Relaxed structures from a DFT study of interstitial H in amorphous In-Ga-Sn oxide (In:Ga:Sn = 1:1:1)

They can include metastable forms and reference structures, such as a clean host or a free molecule. Learned potentials proposed many of the starting structures, and made any amorphous part.

A periodic cell (Ga19HIn19O95Sn19, charge +1), relaxed in r2SCAN:
153
Lattice="12.4756 0 0 0 12.4756 0 0 0 12.4756" pbc="T T T"
O 8.144 7.474 0.001
O 0.012 10.05 0.147
Sn 9.871 6.39 0.173
O 11.161 0.257 0.299
In 2.081 10.467 0.344
O 3.418 5.815 0.416
Sn 7.583 1.445 0.586
O 4.247 1.837 0.616
Sn 4.03 3.852 0.592
Sn 0.462 4.246 0.66
In 4.647 7.498 0.944
O 3.87 11.567 0.852
O 2.106 3.125 0.964
O 11.544 5.646 1.031
O 9.541 10.269 1.035
O 6.327 -0.001 1.057
Ga 10.551 1.878 1.114
Ga 7.083 4.702 1.068
O 8.926 4.934 1.304
O 5.917 9.196 1.308
O 2.949 8.67 1.385
Sn 2.558 1.143 1.522
Sn 11.262 9.259 1.594
In 7.967 8.86 1.686
O 6.967 2.934 1.838
O 6.097 6.099 1.808
O 9.037 0.81 1.924
Sn 5.471 10.985 2.035
O 9.799 7.882 2.33
O 0.753 1.254 2.428
O 11.186 3.14 2.437
O 1.151 5.15 2.406
O 0.226 8.078 2.514
O 1.694 10.791 2.537
O 4.303 3.835 2.624
Ga 12.235 6.314 2.662
Ga 1.887 8.966 2.86
Ga 9.723 4.312 3.023
O 7.422 10.575 3.024
O 3.855 0.929 3.103
In 5.549 2.177 3.192
O 11.349 10.443 3.327
Ga 8.372 12.18 3.251
In 0.29 11.975 3.53
Ga 0.077 2.566 3.637
In 2.784 4.75 3.741
O 10.812 5.773 3.673
O 7.387 7.843 3.663
O 4.685 10.745 3.801
O 6.781 0.527 3.918
O 8.268 5.371 3.875
In 6.162 6.172 3.916
O 4.11 6.447 3.942
O 9.132 2.9 4.141
Sn 9.335 7.156 4.219
O 1.456 3.308 4.565
O 2.148 8.758 4.643
O 11.796 1.245 4.69
O 9.526 12.044 4.693
Sn 3.596 12.109 4.665
O 1.837 0.379 4.793
O 9.224 9.096 4.954
In 7.016 9.367 5.033
O 5.874 2.993 5.11
O 1.847 5.922 5.304
In 7.74 3.845 5.361
Sn 10.633 10.426 5.352
In 9.92 1.522 5.574
Sn 3.375 7.325 5.623
O 4.974 8.629 5.556
Ga 6.573 0.168 5.728
O 0.054 11.254 5.732
O 11.661 4.072 5.865
O 6.684 5.546 5.937
O 4.749 0.725 6.028
O 11.914 8.829 6.018
O 9.897 6.709 6.112
O 3.165 10.82 6.231
O 3.498 4.1 6.295
Sn 1.3 9.678 6.337
O 6.302 10.905 6.311
In 0.636 0.817 6.423
Sn 1.137 4.341 6.396
O 7.985 1.023 6.451
Sn 4.753 2.625 6.803
Ga 4.729 9.924 6.828
O 9.124 3.222 6.87
O 7.387 8.239 6.879
Sn 10.357 4.907 7.091
O 2.245 8.082 7.129
O 4.535 6.631 7.202
Ga 11.127 7.729 7.22
H 2.757 12.024 7.191
O 9.952 10.702 7.293
O 0.896 2.6 7.429
O 11.213 1.039 7.494
O 11.882 6.163 7.694
Sn 6.694 6.49 7.702
O 2.279 0.207 7.766
Ga 8.04 2.039 8.012
O 6.265 2.477 8.129
O 8.688 5.578 8.199
In 8.684 9.158 8.211
O 1.678 5.052 8.271
Sn 3.693 5.168 8.277
O 1.261 10.156 8.331
O 3.788 3.056 8.583
O 4.334 9.562 8.576
Ga 11.995 2.427 8.734
O 10.484 8.355 8.825
In 10.687 11.954 8.837
O 11.053 4.024 8.894
O 5.681 5.086 8.9
O 8.554 0.552 9.143
In 2.425 8.462 9.213
O 7.052 7.638 9.38
Sn 2.121 11.617 9.501
O 8.451 3.085 9.648
O 7.658 10.212 9.585
In 12.387 5.753 9.678
Ga 9.165 4.847 9.84
O 3.303 6.578 9.796
Ga 2.745 2.42 9.931
O 0.264 12.044 10.016
O 10.946 1.389 10.115
O 0.921 2.302 10.094
O 0.627 7.732 10.056
In 5.748 9.365 10.071
Ga 7.457 11.908 10.19
O 3.297 0.664 10.279
In 6.301 3.587 10.254
O 10.405 10.717 10.532
O 5.751 11.413 10.646
Ga 9.222 1.699 10.65
In 11.654 9.032 10.698
O 10.452 5.703 10.837
O 2.64 10.124 10.752
O 3.44 3.819 11.018
O 7.719 5.223 10.984
Ga 7.011 6.907 11.094
Ga 2.734 5.607 11.2
O 6.515 1.685 11.267
O 0.971 5.151 11.407
Sn 0.075 0.996 11.457
O 5.423 7.789 11.461
O 8.526 0.014 11.653
In 4.8 0.325 11.775
Ga 9.982 11.427 12.191
O 5.808 4.278 12.253
O 9.19 2.483 12.358
O 10.895 8.069 12.388
O 1.639 0.21 12.474
O 11.935 2.677 12.463

A periodic cell (Ga19HIn19O95Sn19, charge +1), relaxed in HSE06:
153
Lattice="12.4756 0 0 0 12.4756 0 0 0 12.4756" pbc="T T T"
O 1.63 0.219 0.019
O 11.952 2.672 0.002
O 8.15 7.465 0.011
Sn 9.86 6.373 0.159
O 0.012 10.025 0.155
O 11.159 0.265 0.288
In 2.08 10.464 0.347
O 3.444 5.808 0.397
Sn 7.573 1.438 0.587
O 4.209 1.829 0.584
Sn 4.034 3.843 0.583
Sn 0.465 4.254 0.645
O 3.889 11.525 0.827
In 4.652 7.503 0.933
O 2.101 3.144 0.977
O 11.526 5.623 1.018
O 9.553 10.261 1.024
O 6.317 0 1.063
Ga 10.546 1.877 1.112
Ga 7.066 4.696 1.092
O 8.911 4.937 1.304
O 5.93 9.178 1.343
O 2.951 8.657 1.388
Sn 2.539 1.175 1.523
Sn 11.261 9.26 1.601
In 7.979 8.867 1.697
O 6.944 2.92 1.837
O 6.085 6.095 1.823
O 9.023 0.806 1.92
Sn 5.471 10.974 2.023
O 0.755 1.242 2.446
O 11.171 3.123 2.446
O 1.145 5.177 2.375
O 9.798 7.913 2.362
O 0.218 8.076 2.507
O 1.682 10.772 2.526
O 4.283 3.822 2.61
Ga 12.217 6.318 2.636
Ga 1.884 8.955 2.858
Ga 9.72 4.317 3.024
O 7.42 10.581 3.022
O 3.842 0.948 3.092
In 5.543 2.187 3.215
O 11.355 10.447 3.331
Ga 8.362 12.184 3.253
In 0.307 11.961 3.536
Ga 0.069 2.554 3.642
In 2.769 4.771 3.704
O 10.802 5.781 3.653
O 7.4 7.852 3.684
O 4.677 10.786 3.782
O 6.783 0.542 3.928
O 8.268 5.384 3.878
In 6.171 6.195 3.924
O 4.124 6.43 3.964
O 9.131 2.92 4.157
Sn 9.339 7.16 4.229
O 1.45 3.332 4.536
O 2.143 8.742 4.642
O 11.794 1.249 4.71
O 9.531 12.044 4.685
Sn 3.603 12.135 4.663
O 1.839 0.374 4.797
O 9.233 9.095 4.983
O 5.893 2.997 5.126
In 7.024 9.36 5.052
O 1.882 5.903 5.311
In 7.749 3.868 5.37
Sn 10.639 10.431 5.352
In 9.909 1.519 5.563
Sn 3.382 7.318 5.626
O 4.971 8.63 5.556
Ga 6.578 0.172 5.731
O 0.063 11.244 5.72
O 11.687 4.107 5.88
O 6.702 5.566 5.938
O 4.754 0.743 6.021
O 11.916 8.844 6.042
O 9.917 6.698 6.103
O 3.164 10.829 6.21
O 3.512 4.077 6.321
Sn 1.307 9.673 6.329
O 6.292 10.907 6.293
In 0.634 0.802 6.424
Sn 1.162 4.322 6.383
O 7.996 1.013 6.462
Sn 4.773 2.627 6.818
Ga 4.715 9.929 6.818
O 9.132 3.226 6.866
O 7.388 8.241 6.893
Sn 10.375 4.908 7.102
O 2.266 8.095 7.122
O 4.537 6.614 7.196
Ga 11.116 7.737 7.226
H 2.745 12.007 7.191
O 9.965 10.719 7.291
O 0.9 2.588 7.409
O 11.231 1.028 7.509
O 11.857 6.181 7.728
Sn 6.687 6.491 7.705
O 2.269 0.183 7.767
Ga 8.05 2.042 8.013
O 6.277 2.472 8.128
O 1.682 5.046 8.245
O 8.695 5.573 8.186
In 8.685 9.186 8.192
Sn 3.692 5.157 8.266
O 1.277 10.154 8.316
O 3.798 3.05 8.595
O 4.337 9.562 8.57
Ga 12.009 2.421 8.728
O 10.46 8.375 8.818
In 10.694 11.958 8.845
O 11.072 4.019 8.889
O 5.678 5.071 8.887
O 8.554 0.56 9.153
In 2.409 8.461 9.207
O 7.028 7.633 9.376
Sn 2.107 11.609 9.501
O 7.649 10.217 9.563
O 8.456 3.088 9.653
In 12.389 5.753 9.678
Ga 9.153 4.856 9.829
O 3.283 6.567 9.781
Ga 2.754 2.403 9.934
O 0.606 7.739 10.047
O 0.266 12.056 10.017
O 10.948 1.391 10.123
O 0.928 2.29 10.091
In 5.749 9.372 10.05
Ga 7.463 11.906 10.192
O 3.288 0.642 10.28
In 6.316 3.594 10.26
O 10.423 10.718 10.536
Ga 9.225 1.7 10.654
In 11.634 9.013 10.72
O 2.609 10.121 10.745
O 5.763 11.412 10.65
O 10.441 5.699 10.831
O 3.424 3.809 11.029
O 7.706 5.237 10.963
Ga 7.014 6.925 11.095
Ga 2.741 5.597 11.193
O 6.513 1.692 11.28
O 0.972 5.163 11.405
Sn 0.077 0.999 11.456
O 5.439 7.822 11.467
O 8.525 0.008 11.653
In 4.795 0.308 11.777
Ga 9.985 11.431 12.19
O 5.812 4.269 12.258
O 9.182 2.468 12.364
O 10.886 8.051 12.408

A periodic cell (Ga19In19O95Sn19), relaxed in r2SCAN:
152
Lattice="12.4756 0 0 0 12.4756 0 0 0 12.4756" pbc="T T T"
O 1.624 0.196 0.027
O 8.132 7.462 0.002
O 12.461 10.032 0.128
Sn 9.857 6.372 0.179
O 11.15 0.23 0.293
In 2.06 10.468 0.296
O 3.413 5.78 0.396
Sn 7.574 1.415 0.593
Sn 4.009 3.811 0.584
O 4.253 1.805 0.673
Sn 0.459 4.216 0.659
In 4.626 7.472 0.942
O 3.848 11.55 0.875
O 2.095 3.09 0.987
O 11.535 5.616 1.023
O 9.519 10.248 1.032
Ga 10.55 1.851 1.114
Ga 7.069 4.674 1.064
O 6.317 12.454 1.089
O 8.914 4.913 1.307
O 5.887 9.172 1.345
O 2.927 8.654 1.353
Sn 2.549 1.101 1.56
Sn 11.245 9.245 1.589
In 7.943 8.842 1.693
O 6.964 2.91 1.845
O 6.094 6.08 1.803
O 9.033 0.783 1.928
Sn 5.442 10.97 2.067
O 9.779 7.865 2.326
O 0.729 1.231 2.438
O 11.178 3.116 2.44
O 1.157 5.152 2.386
O 0.209 8.061 2.495
O 1.646 10.768 2.499
O 4.301 3.824 2.621
Ga 12.229 6.297 2.647
Ga 1.871 8.956 2.834
Ga 9.718 4.284 3.032
O 7.41 10.553 3.039
O 3.836 0.901 3.151
In 5.527 2.144 3.183
O 11.325 10.427 3.317
Ga 8.367 12.16 3.26
In 0.28 11.955 3.554
Ga 0.059 2.53 3.661
In 2.777 4.728 3.74
O 10.801 5.764 3.656
O 7.377 7.814 3.67
O 4.666 10.758 3.835
O 6.786 0.515 3.926
O 8.264 5.34 3.879
In 6.156 6.137 3.917
O 4.106 6.426 3.934
O 9.136 2.868 4.154
Sn 9.325 7.136 4.218
O 1.427 3.319 4.56
O 2.128 8.72 4.613
O 11.801 1.221 4.729
O 9.518 12.022 4.704
O 1.818 0.384 4.789
Sn 3.572 12.096 4.761
O 9.213 9.078 4.95
In 7.003 9.343 5.039
O 5.855 2.971 5.102
O 1.834 5.918 5.287
In 7.727 3.8 5.358
Sn 10.63 10.402 5.351
In 9.935 1.493 5.605
Sn 3.367 7.317 5.608
O 4.978 8.604 5.553
Ga 6.575 0.141 5.732
O 0.045 11.227 5.71
O 11.603 4.107 5.815
O 6.687 5.515 5.939
O 11.911 8.799 5.999
O 4.767 0.706 6.053
O 9.88 6.699 6.115
O 3.133 10.744 6.217
O 3.494 4.089 6.283
Sn 1.304 9.669 6.324
O 6.29 10.881 6.316
Sn 1.075 4.368 6.378
In 0.708 0.764 6.503
O 7.982 1.002 6.459
Sn 4.73 2.602 6.804
Ga 4.697 9.91 6.821
O 9.106 3.2 6.883
O 7.389 8.208 6.878
Sn 10.323 4.894 7.092
O 2.239 8.06 7.12
O 4.533 6.612 7.186
Ga 11.129 7.713 7.213
O 9.963 10.677 7.298
O 0.802 2.657 7.392
O 11.205 1.008 7.507
O 11.867 6.137 7.689
Sn 6.682 6.469 7.702
O 2.202 0.394 7.889
Ga 8.023 2.014 8.022
O 6.252 2.465 8.13
O 8.667 5.561 8.209
In 8.684 9.14 8.205
O 1.662 5.065 8.252
Sn 3.675 5.157 8.257
O 1.184 10.117 8.309
O 3.782 3.058 8.578
O 4.326 9.516 8.569
Ga 11.972 2.41 8.731
O 10.478 8.325 8.821
O 11.017 4.01 8.9
O 5.665 5.075 8.905
In 10.728 11.917 8.851
O 8.531 0.536 9.156
In 2.401 8.457 9.208
O 7.044 7.62 9.385
Sn 2.111 11.629 9.379
O 7.608 10.215 9.517
O 8.43 3.064 9.66
In 12.374 5.732 9.678
Ga 9.152 4.82 9.847
O 3.289 6.556 9.791
Ga 2.721 2.332 9.862
O 10.933 1.364 10.121
O 0.896 2.284 10.086
O 0.612 7.708 10.058
In 5.73 9.343 10.064
O 0.244 11.965 10.06
In 6.273 3.56 10.25
Ga 7.441 11.884 10.198
O 3.3 0.634 10.331
O 10.353 10.673 10.528
Ga 9.209 1.671 10.652
In 11.654 9.024 10.699
O 2.61 10.141 10.696
O 5.765 11.36 10.726
O 10.436 5.687 10.841
O 3.415 3.755 11.012
O 7.703 5.201 10.993
Ga 6.999 6.887 11.096
Ga 2.732 5.55 11.177
O 6.499 1.657 11.277
Sn 0.077 0.962 11.449
O 0.961 5.123 11.403
O 5.417 7.774 11.469
O 8.511 12.462 11.662
In 4.78 0.303 11.795
Ga 9.972 11.403 12.189
O 5.792 4.243 12.253
O 9.181 2.454 12.362
O 10.884 8.048 12.386
O 11.931 2.646 12.464

A periodic cell (Ga19HIn19O95Sn19, charge -1), relaxed in r2SCAN:
153
Lattice="12.4756 0 0 0 12.4756 0 0 0 12.4756" pbc="T T T"
O 8.157 7.53 0.004
O 1.739 0.263 0.058
Sn 9.881 6.446 0.187
O 0.049 10.063 0.183
O 11.203 0.255 0.277
In 2.12 10.514 0.338
Sn 4.011 3.934 0.461
Sn 7.604 1.459 0.559
O 4.241 1.913 0.552
O 3.409 5.911 0.574
Sn 0.411 4.256 0.679
O 2.1 3.182 0.821
O 3.94 11.558 0.816
In 4.692 7.551 0.999
O 9.555 10.279 1.011
Ga 10.577 1.87 1.054
Ga 7.103 4.734 1.103
O 11.523 5.674 1.079
O 6.268 0.224 1.296
O 8.946 4.97 1.308
O 5.933 9.241 1.346
O 2.967 8.697 1.394
Sn 2.562 1.283 1.544
Sn 11.279 9.265 1.591
In 7.981 8.9 1.704
O 7.054 2.97 1.826
O 6.125 6.128 1.841
O 9.069 0.822 1.891
Sn 5.473 11.041 2.056
O 9.797 7.87 2.314
O 0.735 1.281 2.403
O 11.187 3.151 2.368
O 1.18 5.155 2.385
O 4.274 3.791 2.504
O 0.231 8.079 2.536
O 1.714 10.782 2.555
Ga 12.278 6.307 2.706
Ga 1.908 8.958 2.876
Ga 9.741 4.33 2.989
O 7.432 10.609 3.012
O 3.811 0.966 3.114
In 5.567 2.13 3.052
Ga 8.378 12.218 3.235
O 11.324 10.462 3.28
In 0.317 11.982 3.515
Ga 12.473 2.521 3.635
O 10.83 5.764 3.698
O 7.371 7.848 3.672
In 2.825 4.645 3.768
O 4.694 10.849 3.838
O 6.834 0.578 3.947
O 8.271 5.386 3.874
In 6.166 6.162 3.954
O 4.127 6.363 4.016
O 9.186 2.931 4.124
Sn 9.343 7.15 4.216
O 1.31 3.357 4.484
O 2.171 8.659 4.641
O 11.766 1.187 4.681
O 9.515 12.054 4.679
Sn 3.554 12.176 4.748
O 1.799 0.465 4.853
O 5.882 3.094 4.928
O 9.223 9.084 4.892
In 7.013 9.337 5.068
In 7.75 3.845 5.324
O 1.811 5.902 5.302
Sn 10.618 10.419 5.31
In 9.904 1.547 5.57
O 0.082 11.177 5.577
Ga 6.581 0.157 5.725
Sn 3.375 7.181 5.722
O 4.97 8.514 5.659
O 3.347 3.856 5.897
O 4.796 0.785 6.011
O 11.713 4.062 6
O 6.679 5.524 5.979
O 11.908 8.831 6.037
O 9.908 6.721 6.117
O 3.132 10.778 6.179
Sn 1.337 9.639 6.286
O 6.275 10.888 6.285
O 7.966 1.068 6.447
Sn 1.234 4.288 6.394
In 0.537 0.649 6.536
Sn 4.792 2.753 6.635
Ga 4.677 9.927 6.799
O 9.082 3.315 6.854
O 7.397 8.175 6.869
Sn 10.361 4.941 7.12
O 2.255 8.049 7.139
O 9.776 10.69 7.18
O 4.454 6.35 7.324
Ga 11.106 7.768 7.256
O 11.007 1.302 7.418
O 0.962 2.56 7.478
Sn 6.663 6.46 7.745
O 11.854 6.212 7.762
O 2.168 0.348 7.905
H 12.273 11.735 7.927
Ga 8.032 2.105 7.99
O 6.295 2.692 7.99
In 8.625 9.157 8.22
O 1.728 5.055 8.315
O 8.699 5.626 8.254
O 1.309 10.108 8.298
O 3.769 3.044 8.417
O 4.331 9.616 8.566
Ga 11.897 2.44 8.716
In 10.685 11.922 8.696
Sn 3.7 5.116 8.809
O 10.457 8.439 8.832
Ga 2.406 1.918 8.932
O 11.024 4.057 8.953
O 8.485 0.589 9.141
O 5.741 5.163 9.133
In 2.4 8.491 9.204
O 7.034 7.675 9.392
O 7.506 10.29 9.445
Sn 2.182 11.529 9.454
O 8.477 3.1 9.655
In 12.411 5.785 9.708
Ga 9.219 4.865 9.869
O 0.893 2.227 9.987
O 3.281 6.788 9.964
O 3.321 0.627 10.134
O 10.972 1.27 10.08
O 0.598 7.784 10.077
In 5.665 9.403 10.124
Ga 7.429 11.925 10.21
In 6.393 3.605 10.327
O 0.434 11.795 10.347
O 10.344 10.749 10.494
Ga 9.261 1.663 10.604
In 11.691 9.152 10.706
O 3.544 4.272 10.85
O 2.764 10.074 10.767
O 10.492 5.733 10.874
O 5.812 11.384 10.892
O 7.805 5.258 11.056
Ga 7.03 6.925 11.097
O 6.501 1.681 11.255
Sn 0.171 0.96 11.436
Ga 2.655 5.867 11.388
O 0.935 5.27 11.491
O 5.457 7.807 11.509
O 8.512 0.01 11.67
In 4.68 0.391 11.704
Ga 10.003 11.446 12.172
O 9.216 2.477 12.3
O 5.853 4.312 12.275
O 11.957 2.672 12.393
O 10.924 8.108 12.374

A periodic cell (Ga19HIn19O95Sn19, charge -1), relaxed in HSE06:
153
Lattice="12.4756 0 0 0 12.4756 0 0 0 12.4756" pbc="T T T"
O 8.158 7.512 0.039
O 1.707 0.261 0.071
Sn 9.861 6.407 0.175
O 0.048 10.024 0.178
O 11.193 0.27 0.257
In 2.114 10.505 0.343
O 4.216 1.911 0.524
Sn 4.009 3.932 0.457
Sn 7.592 1.452 0.561
O 3.427 5.911 0.561
Sn 0.419 4.269 0.66
O 2.094 3.192 0.803
O 3.952 11.515 0.777
Ga 10.56 1.875 1.044
In 4.698 7.555 1.004
O 9.571 10.27 0.985
O 11.501 5.644 1.071
O 6.277 0.15 1.19
Ga 7.08 4.733 1.167
O 8.926 4.963 1.329
O 2.97 8.683 1.402
O 5.948 9.222 1.384
Sn 2.548 1.304 1.524
Sn 11.276 9.265 1.599
In 7.997 8.914 1.72
O 7.012 2.945 1.828
O 9.051 0.82 1.884
O 6.106 6.127 1.894
Sn 5.476 11.032 2.038
O 0.747 1.275 2.414
O 11.158 3.125 2.38
O 1.172 5.167 2.361
O 9.795 7.911 2.363
O 4.225 3.776 2.497
O 0.222 8.073 2.528
O 1.698 10.761 2.544
Ga 12.26 6.305 2.682
Ga 1.903 8.944 2.877
Ga 9.738 4.327 3.012
O 7.44 10.617 3.004
O 3.808 0.959 3.075
In 5.536 2.162 3.087
Ga 8.376 12.221 3.236
O 11.324 10.468 3.278
In 0.328 11.974 3.512
Ga 12.461 2.506 3.629
O 10.822 5.773 3.686
O 7.389 7.858 3.713
In 2.806 4.654 3.772
O 4.685 10.865 3.806
O 6.814 0.583 3.915
O 8.273 5.394 3.895
In 6.173 6.192 3.997
O 4.139 6.332 4.064
O 9.185 2.94 4.16
Sn 9.348 7.155 4.232
O 1.271 3.391 4.465
O 2.168 8.644 4.643
O 11.77 1.18 4.691
O 9.515 12.051 4.681
Sn 3.56 12.179 4.723
O 1.811 0.458 4.84
O 5.881 3.128 4.931
O 9.239 9.082 4.952
In 7.032 9.324 5.111
In 7.75 3.855 5.348
O 1.829 5.89 5.33
Sn 10.635 10.43 5.316
In 9.908 1.537 5.588
O 0.102 11.164 5.551
Ga 6.579 0.165 5.698
Sn 3.381 7.169 5.743
O 4.974 8.505 5.671
O 3.319 3.803 5.871
O 4.795 0.799 5.963
O 11.719 4.074 6.028
O 6.716 5.555 5.999
O 9.928 6.71 6.116
O 11.921 8.847 6.064
O 3.141 10.779 6.148
Sn 1.352 9.639 6.277
O 6.268 10.896 6.265
O 7.958 1.075 6.426
Sn 1.237 4.275 6.394
In 0.564 0.653 6.522
Sn 4.776 2.751 6.621
Ga 4.668 9.926 6.794
O 9.083 3.317 6.867
O 7.401 8.197 6.919
Sn 10.364 4.941 7.13
O 2.28 8.068 7.141
O 9.847 10.722 7.207
O 4.462 6.315 7.323
Ga 11.115 7.763 7.257
O 11.026 1.281 7.422
O 0.959 2.554 7.471
O 11.843 6.209 7.78
Sn 6.678 6.455 7.771
H 12.357 11.738 7.847
O 2.192 0.359 7.906
O 6.282 2.713 7.923
Ga 8.001 2.108 7.98
In 8.664 9.209 8.201
O 1.738 5.043 8.31
O 8.705 5.629 8.253
O 1.342 10.121 8.28
O 3.757 3.049 8.402
O 4.348 9.599 8.562
Ga 11.888 2.439 8.701
In 10.839 11.898 8.732
Sn 3.705 5.108 8.812
O 10.452 8.433 8.825
Ga 2.404 1.922 8.942
O 11.023 4.055 8.952
O 8.412 0.623 9.138
O 5.742 5.139 9.135
In 2.392 8.504 9.209
O 7.001 7.651 9.408
O 7.578 10.236 9.532
Sn 2.166 11.549 9.453
O 8.458 3.116 9.655
In 12.427 5.774 9.699
Ga 9.221 4.865 9.862
O 3.267 6.787 9.95
O 0.876 2.237 9.979
O 10.948 1.272 10.074
O 0.586 7.778 10.061
In 5.693 9.392 10.095
O 3.288 0.632 10.164
Ga 7.433 11.913 10.186
O 0.406 11.863 10.293
In 6.418 3.644 10.383
O 10.395 10.736 10.492
Ga 9.23 1.655 10.587
In 11.658 9.083 10.739
O 2.7 10.088 10.755
O 5.772 11.418 10.758
O 3.554 4.281 10.854
O 10.492 5.728 10.871
O 7.818 5.279 11.058
Ga 7.032 6.938 11.12
O 6.494 1.726 11.287
Sn 0.163 0.985 11.435
Ga 2.669 5.871 11.383
O 0.943 5.284 11.487
O 5.469 7.84 11.527
O 8.51 0.002 11.646
In 4.692 0.379 11.701
Ga 10.005 11.45 12.153
O 9.199 2.459 12.294
O 5.851 4.352 12.309
O 11.962 2.682 12.407
O 10.905 8.073 12.41

A periodic cell (Ga19HIn19O95Sn19, charge +1), relaxed in r2SCAN:
153
Lattice="12.4756 0 0 0 12.4756 0 0 0 12.4756" pbc="T T T"
O 1.651 0.209 0.021
O 8.151 7.47 0.006
O 0.012 10.044 0.12
Sn 9.889 6.395 0.198
O 11.173 0.241 0.312
In 2.088 10.479 0.285
O 3.434 5.78 0.368
Sn 7.594 1.436 0.617
Sn 4.045 3.829 0.62
Sn 0.506 4.234 0.634
O 4.296 1.818 0.677
O 2.133 3.084 0.894
O 3.872 11.566 0.876
O 11.588 5.635 1.008
In 4.633 7.485 0.952
O 9.544 10.251 1.032
Ga 10.567 1.871 1.118
Ga 7.101 4.697 1.113
O 6.348 12.456 1.095
O 8.95 4.93 1.311
O 2.941 8.671 1.349
O 5.903 9.181 1.359
Sn 2.588 1.107 1.548
Sn 11.273 9.253 1.583
In 7.962 8.857 1.694
O 6.1 6.096 1.829
O 9.057 0.796 1.939
O 6.996 2.929 1.881
Sn 5.464 10.98 2.079
O 9.806 7.86 2.31
O 0.772 1.281 2.444
O 11.194 3.125 2.448
O 1.206 5.125 2.386
O 0.236 8.071 2.497
O 1.663 10.797 2.483
Ga 12.29 6.294 2.639
O 4.295 3.816 2.654
Ga 1.886 8.984 2.826
Ga 9.757 4.3 3.038
O 7.437 10.56 3.05
O 3.849 0.915 3.153
In 5.549 2.141 3.189
O 11.341 10.447 3.306
Ga 8.39 12.168 3.266
In 0.29 11.981 3.518
Ga 0.076 2.555 3.67
O 10.861 5.774 3.668
O 7.411 7.837 3.674
In 2.816 4.718 3.824
O 4.673 10.774 3.84
O 6.805 0.514 3.925
O 8.297 5.361 3.864
In 6.168 6.187 3.932
O 4.112 6.452 3.94
O 9.157 2.889 4.161
Sn 9.356 7.144 4.205
O 1.347 3.428 4.641
O 2.161 8.781 4.607
O 11.805 1.242 4.74
O 9.536 12.041 4.718
O 1.823 0.417 4.777
Sn 3.574 12.112 4.757
O 9.247 9.078 4.964
In 7.038 9.366 5.048
O 5.91 2.933 5.112
O 1.812 6.016 5.247
In 7.735 3.834 5.327
Sn 10.649 10.417 5.341
O 5.005 8.65 5.545
In 9.921 1.526 5.609
Sn 3.396 7.385 5.59
Ga 6.578 0.161 5.731
O 0.058 11.232 5.688
O 11.487 4.019 5.879
O 6.708 5.548 5.931
O 4.765 0.72 6.048
O 11.934 8.804 5.976
O 9.871 6.692 6.114
O 3.647 4.183 6.208
O 3.141 10.781 6.237
Sn 0.864 4.629 6.341
Sn 1.318 9.686 6.321
O 6.314 10.903 6.325
In 0.67 0.724 6.466
O 7.983 1.004 6.486
Sn 4.753 2.621 6.792
Ga 4.721 9.951 6.822
O 9.035 3.218 6.912
O 7.402 8.229 6.889
Sn 10.233 4.898 7.13
O 2.242 8.071 7.11
O 4.545 6.678 7.185
Ga 11.147 7.704 7.168
O 10.008 10.696 7.307
O 0.874 2.741 7.36
O 11.265 1.078 7.536
O 11.908 6.097 7.585
Sn 6.648 6.497 7.697
H 1.774 2.704 7.757
O 2.116 0.449 7.899
Ga 7.963 2.018 8.047
O 6.167 2.394 8.214
O 1.654 5.105 8.174
Sn 3.665 5.165 8.163
In 8.725 9.14 8.198
O 8.659 5.598 8.253
O 1.192 10.138 8.303
O 3.498 3.009 8.409
O 4.335 9.538 8.563
Ga 11.953 2.407 8.804
O 5.632 5.006 8.83
O 10.511 8.281 8.79
O 11.066 4.032 8.892
In 10.742 11.939 8.862
O 8.547 0.546 9.162
In 2.425 8.466 9.195
O 7.005 7.609 9.389
Sn 2.106 11.647 9.372
O 7.654 10.183 9.541
O 8.425 3.082 9.668
In 12.373 5.753 9.664
O 3.298 6.539 9.735
Ga 9.117 4.843 9.891
Ga 2.798 2.327 9.961
O 0.619 7.71 10.023
O 10.934 1.382 10.149
O 0.936 2.28 10.071
In 5.74 9.353 10.056
O 0.245 11.983 10.071
Ga 7.49 11.859 10.201
O 3.346 0.614 10.328
In 6.252 3.591 10.301
O 10.371 10.679 10.528
Ga 9.194 1.685 10.665
In 11.687 9.043 10.695
O 2.609 10.151 10.681
O 5.801 11.368 10.711
O 10.438 5.686 10.849
O 3.564 3.752 10.964
O 7.663 5.22 10.992
Ga 2.793 5.539 11.139
Ga 6.996 6.918 11.118
O 6.527 1.686 11.307
O 1.02 5.085 11.343
Sn 0.093 0.971 11.47
O 5.409 7.796 11.48
O 8.534 12.473 11.668
In 4.836 0.302 11.807
Ga 9.994 11.414 12.195
O 5.824 4.263 12.309
O 9.197 2.472 12.373
O 10.915 8.061 12.375
O 11.955 2.663 12.465
